Calculated properties

normal spinel MgAl2O4, hafnium incorporated on the aluminum sublattice (Hf(Al)) / DD-RSH-CAM (remark: spin-orbit coupling matters here, and is left out; less sure for a partly filled d or f shell; a charge may not be stable; a lower state may be missing; the host's gap may be too wide; this method missed its lab check) / transition level ε(-1/-2) measured from the VBM 9.12 eV / transition level ε(-1/-2) measured down from the CBM 0.12 eV
4H-SiC, interstitial iron atom (Fe(i)), spin magnetic moments of 2 and 3 μB in charge states +2 and +1, respectively, metastable in charge state +2 / r²SCAN (remark: a lower electronic state was found; this method missed its lab check) / transition level ε(+2/+1) measured from the VBM 0.09 eV / transition level ε(+2/+1) measured down from the CBM 2.51 eV
Sn on Mo's site beside a vacancy of S in free-standing monolayer 2H-MoS2 / r²SCAN+rVV10 (remark: such values missed their lab check) / transition level ε(-1/-2) measured from the VBM 1.97 eV / transition level ε(-1/-2) measured down from the CBM -0.20 eV / (-1/-2) charge transition level relative to the vacuum level -4.19 eV
baddeleyite-type HfO2, carbon incorporated on the oxygen sublattice complexed with silicon incorporated on the hafnium sublattice (C(O)–Si(Hf)), ground-state configuration in each charge state / HSE (remark: not checked against measurements) / transition level ε(+3/+2) measured from the VBM 2.67 eV / pressure coefficient of the (+3/+2) transition level relative to the valence band maximum -18 meV/GPa / pressure coefficient of the (+3/+2) transition level relative to the conduction band, as depth below the CBM 19 meV/GPa
O-site N in amorphous In-Ga mixed oxide ([In]:[Ga] = 1:2), O site originally coordinated by two Ga at 1.84 and 1.88 Å and one In at 2.17 Å / HSE (remark: a learned potential made the glass; not checked against measurements, and a related check on crystals missed; one site in one model; includes a lasting rearrangement of the glass) / transition level ε(+1/-1) measured from the VBM 1.92 eV
alpha-Al2O3 [R-3c], Mg on Al's site next to a vacancy of O, in its lowest form at each charge / DD-r²SCAN (remark: not checked against measurements) / transition level ε(0/-1) measured from the VBM 5.86 eV / pressure coefficient of the (0/-1) transition level relative to the valence band maximum -2 meV/GPa / pressure coefficient of the (0/-1) transition level relative to the conduction band, as depth below the CBM 53 meV/GPa
beta-Si3N4, silver incorporated on the silicon sublattice (Ag(Si)), ground-state configuration in each charge state / HSE (remark: not checked against measurements) / transition level ε(-1/-2) measured from the VBM 1.90 eV / pressure coefficient of the (-1/-2) transition level relative to the valence band maximum 12 meV/GPa / pressure coefficient of the (-1/-2) transition level relative to the conduction band, as depth below the CBM 2 meV/GPa
ordered In0.125Al0.875N [Cm, monoclinic], tin incorporated on the indium sublattice (Sn(In)), atomically ordered alloy / DD-RSH-CAM (remark: a lower state may be missing; this method missed its lab check) / transition level ε(+1/-1) measured from the VBM 4.98 eV / transition level ε(+1/-1) measured down from the CBM 0.24 eV
diamond cubic Si [Fd-3m], Tl on Si's site, in its lowest form at each charge / DD-r²SCAN / transition level ε(0/-1) measured from the VBM 0.21 eV / pressure coefficient of the (0/-1) transition level relative to the valence band maximum -3 meV/GPa / pressure coefficient of the (0/-1) transition level relative to the conduction band, as depth below the CBM -14 meV/GPa; vs experimental value: Si (Fd-3m): defect level above the valence band 0.26 eV (for Tl, 300 K, acceptor)
bixbyite In2O3 [Ia-3], Cd on In's site, in its lowest form at each charge / r²SCAN (remark: not checked against measurements) / transition level ε(0/-1) measured from the VBM 0.57 eV / pressure coefficient of the (0/-1) transition level relative to the valence band maximum 8 meV/GPa / pressure coefficient of the (0/-1) transition level relative to the conduction band, as depth below the CBM 26 meV/GPa
HfSiO4 [I41/amd], vacancy of O next to a vacancy of O, in its lowest form at each charge / DD-r²SCAN (remark: not checked against measurements) / transition level ε(+2/+1) measured from the VBM 4.07 eV / pressure coefficient of the (+2/+1) transition level relative to the valence band maximum -19 meV/GPa / pressure coefficient of the (+2/+1) transition level relative to the conduction band, as depth below the CBM 43 meV/GPa
B4 ZnO, oxygen vacancy complexed with an interstitial hydrogen atom (V(O)–H(i)), spin magnetic moments of 1 and 0 μB in charge states +2 and +1, respectively, metastable in charge state +1 / HISS (remark: one charge is never the lowest (negative U); the pair isn't bound at some charges; this method missed its lab check) / transition level ε(+2/+1) measured from the VBM 1.49 eV / transition level ε(+2/+1) measured down from the CBM 1.98 eV
beta-Ga2O3 [C2/m], interstitial Ar / r²SCAN with HSE06 band edges (remark: the carriers may be the host's own; a lower state may be missing; the guest may have taken a host atom's site; the host's gap may be too narrow; the carriers probably lie mostly on the host's atoms) / transition level ε(+2/0) measured from the VBM 2.04 eV / transition level ε(+2/0) measured down from the CBM 2.15 eV
LiNbO3-type LiTaO3, antimony incorporated on the lithium sublattice (Sb(Li)) / HSE (remark: the host's gap is unsure) / transition level ε(+4/+2) measured from the VBM 3.27 eV / transition level ε(+4/+2) measured down from the CBM 2.22 eV
2H-MoTe2 [P6_3/mmc, hexagonal], rhenium incorporated on the molybdenum sublattice (Re(Mo)) / HSE (remark: spin-orbit coupling matters here, and is left out; less sure for a partly filled d or f shell) / transition level ε(+1/0) measured from the VBM 0.74 eV / transition level ε(+1/0) measured down from the CBM 0.47 eV / transition level ε(0/-1) measured from the VBM 1.05 eV / transition level ε(0/-1) measured down from the CBM 0.16 eV
anatase TiO2 [I4_1/amd, tetragonal], sulfur incorporated on the oxygen sublattice (S(O)) / DD-RSH-CAM (remark: an unsure finite-size correction) / transition level ε(+6/0) measured from the VBM 3.09 eV / transition level ε(+6/0) measured down from the CBM 1.57 eV
N on S's site in free-standing monolayer MoSSe (Janus 2H) / HSE (remark: a charge is only barely stable; such values missed their lab check) / transition level ε(+1/0) measured from the VBM 0.06 eV / transition level ε(+1/0) measured down from the CBM 2.05 eV / (+1/0) charge transition level relative to the vacuum level -6.01 eV
Ti_S(inner) in freestanding 1L TiS3 / dielectric-dependent range-separated hybrid r²SCAN (remark: such values missed their lab check) / transition level ε(+2/+1) measured from the VBM 0.19 eV / transition level ε(+2/+1) measured down from the CBM 1.31 eV / (+2/+1) charge transition level relative to the vacuum level -5.83 eV
Sn on Hf's site in free-standing monolayer 1T-HfS2 / dielectric-dependent range-separated hybrid r²SCAN (remark: the defect holds the carrier little better than the perfect sheet does; such values missed their lab check) / transition level ε(+2/0) measured from the VBM 0.04 eV / transition level ε(+2/0) measured down from the CBM 3.02 eV / (+2/0) charge transition level relative to the vacuum level -7.46 eV
Sb on Sn's site beside a vacancy of S in free-standing monolayer 1T-SnS2 / rev-vdW-DF2 (remark: such values missed their lab check) / transition level ε(0/-1) measured from the VBM 1.45 eV / transition level ε(0/-1) measured down from the CBM 0.03 eV / (0/-1) charge transition level relative to the vacuum level -5.49 eV
B4C [Cm, monoclinic], interstitial arsenic atom (As(i)) / r²SCAN with HSE06 band edges (remark: a lower state may be missing; a charge may not be stable; an unsure finite-size correction; the host's gap may be too narrow; the guest may have taken a host atom's site) / transition level ε(+3/+2) measured from the VBM 0.29 eV / transition level ε(+3/+2) measured down from the CBM 3.50 eV
Cr on Se's site in free-standing monolayer 2H-MoSe2 / r²SCAN+rVV10 (remark: such values missed their lab check) / transition level ε(+1/0) measured from the VBM 0.17 eV / transition level ε(+1/0) measured down from the CBM 1.40 eV / (+1/0) charge transition level relative to the vacuum level -5.41 eV / transition level ε(0/-1) measured from the VBM 1.04 eV / transition level ε(0/-1) measured down from the CBM 0.53 eV / (0/-1) charge transition level relative to the vacuum level -4.54 eV
nitrogen atom replacing sulfur in a free-standing GaS monolayer / HSE (remark: such values missed their lab check) / transition level ε(+1/0) measured from the VBM 0.53 eV / transition level ε(+1/0) measured down from the CBM 2.70 eV / (+1/0) charge transition level relative to the vacuum level -6.24 eV / transition level ε(0/-1) measured from the VBM 1.44 eV / transition level ε(0/-1) measured down from the CBM 1.80 eV / (0/-1) charge transition level relative to the vacuum level -5.33 eV
cubic Y2O3 [Ia-3], interstitial O, in its lowest form at each charge / HSE (remark: not checked against measurements) / transition level ε(0/-2) measured from the VBM 2.05 eV / pressure coefficient of the (0/-2) transition level relative to the valence band maximum 11 meV/GPa / pressure coefficient of the (0/-2) transition level relative to the conduction band, as depth below the CBM 18 meV/GPa